{"formula": "underdense amorphous InGaZnO4 of density 5.24 g/cm³", "case": "In atom (bonded to 5 O; 2.70 Å from the defect) at interstitial H (charge -1; as H on metal; nearest metals Ga at 1.6 Å, Ga at 2.5 Å, In at 2.7 Å, Ga at 3.2 Å and Ga at 3.8 Å)", "xc": "r²SCAN", "remark": "such values missed their lab check, which had only other elements; a learned potential made the glass; usually not the lowest form at this charge", "¹¹⁵In quadrupolar coupling constant C_Q [MHz]": 137, "quadrupolar asymmetry": 0.34}